Simulation summary

amorphous form of Ga2O3, Ga atom (bonded to 4 O; 3.92 Å from the defect) at an O vacancy (charge 0; the missing O was bonded to 3 Ga; nearest metals Ga at 1.4 Å, Ga at 1.5 Å, Ga at 2.8 Å, Ga at 3.2 Å and Ga at 3.3 Å) by r²SCAN (remark: not checked against measurements; a learned potential made the glass; with the core hole its sign may differ) → initial-state Ga 1s binding-energy shift (relative to its element's mean in the defect-free film) 0.28 eV, initial-state Ga 1s binding-energy shift (relative to the same atom without the defect) 0.21 eV
a-InGaO (In:Ga = 1:5), Ga atom (bonded to 4 O; 3.67 Å from the defect) at an O vacancy holding one H (charge +1; as H on metal; the missing O was bonded to 1 In and 2 Ga; nearest metals Ga at 1.6 Å, Ga at 2.0 Å, In at 2.5 Å, Ga at 3.3 Å and Ga at 3.6 Å) by r²SCAN (remark: not checked against measurements; a learned potential made the glass; without the cell's charged background, about 0.2 eV higher per unit of positive charge; with the core hole its sign may differ) → initial-state Ga 1s binding-energy shift (relative to its element's mean in the defect-free film) -0.18 eV, initial-state Ga 1s binding-energy shift (relative to the same atom without the defect) 0.03 eV
amorphous Ga-Zn oxide (Ga:Zn = 5:1), Ga atom (bonded to 4 O; 2.85 Å from the defect) at an O vacancy (charge +2; the missing O was bonded to 3 Ga; nearest metals Ga at 2.6 Å, Ga at 2.7 Å, Ga at 2.8 Å, Ga at 3.0 Å and Ga at 3.4 Å) by r²SCAN (remark: not checked against measurements; a learned potential made the glass; without the cell's charged background, about 0.2 eV higher per unit of positive charge; with the core hole its sign may differ) → initial-state Ga 1s binding-energy shift (relative to its element's mean in the defect-free film) -0.35 eV, initial-state Ga 1s binding-energy shift (relative to the same atom without the defect) -0.12 eV
a-In–Ga–Zn–O with cation ratio In:Ga:Zn = 2:3:1, Ga atom (bonded to 6 O; to 5 O without the defect; 3.89 Å from the defect) at an O vacancy holding one H (charge -1; as H on metal; the missing O was bonded to 2 In and 2 Ga; nearest metals Ga at 1.8 Å, In at 2.4 Å, Ga at 2.5 Å, In at 3.1 Å and In at 3.3 Å) by r²SCAN (remark: not checked against measurements; a learned potential made the glass; it may ionize in a larger cell; metals trap two of the electrons, and in HSE06 such forms are almost never as stable as charge +1; without the cell's charged background, about 0.2 eV higher per unit of positive charge; with the core hole its sign may differ) → initial-state Ga 1s binding-energy shift (relative to its element's mean in the defect-free film) 0.33 eV, initial-state Ga 1s binding-energy shift (relative to the same atom without the defect) 0.57 eV